First-principles data

Task: estimate the MACE-MPA-0 (machine-learned potential) result for rhombohedral NiCuF₆ (R3̄, rhombohedral) (remark: without LO-TO splitting).
Answer: ω_max(Γ) 441 cm-1

Task: estimate the SevenNet-0 (machine-learned potential) result for tetragonal potassium tetrahydridozincate (K₂ZnH₄) (I4/mmm, tetragonal).
Answer: polycrystalline shear modulus in the Voigt-Reuss-Hill approximation 15.11 GPa, E_Hill 38.04 GPa, elastic stiffness constant C11 49.09 GPa, elastic stiffness constant C12 13.63 GPa, elastic stiffness constant C13 20.96 GPa and elastic stiffness constant C33 30.50 GPa